Calculated properties

* CsCl-type cesium bromide: LDA compression modulus 21 GPa [observed: bulk modulus 15.93 GPa (CsCl structure, 298 K, from single-crystal elastic constants)]